Within optB88-vdW//rev-vdW-DF2, SiH3 adsorbed on Ni/Si-terminated NiSi(111) precovered with 0.6 iPr-dad per nm² (1.54 nm² cell, iPr-dad: 1,4-diisopropyl-1,4-diazabutadiene) (remark: the same calculation in rev-vdW-DF2 missed its lab check on clean surfaces) is found to have a formation energy (against SiH4(g) and H2(g)) of -0.94 eV.
Within rev-vdW-DF2, cyclo[CCHCH(O)CHCH](ads) on Ir(211) (remark: this method missed its lab check) is found to have a formation energy (against H2O(g), CH4(g) and H2(g)) of 4.99 eV.
an interstitial O$_{2}$ in amorphous InGaZnO_x (In:Ga:Zn = 3:1:2) (at a site beside a void where it rests at charge 0 as a triplet O2 molecule, with O bonded to Zn at 2.48 Å, and O bonded to In at 2.46 Å, Fermi level at the conduction band minimum, against O2 gas) was studied in HSE06 (remark: a learned potential made the glass; not checked against measurements, and a related check on crystals missed; without dispersion; one site in one model), where its formation energy (charge 0) equals 1.89 eV, its formation energy (charge -1) equals 1.08 eV and its formation energy (charge -2) equals 0.51 eV.
substitutional F on the O site in amorphous In-Zn-O (In:Zn = 1:2) (mean over 3 sites with 1 In + 2 Zn around the defect's anion, Fermi level at the conduction band minimum, against ½F2 and ½O2) was studied in HSE06 (remark: a learned potential made the glass; not checked against measurements; some sites trap no further electrons), where its formation energy (charge +1) equals -1.29 eV.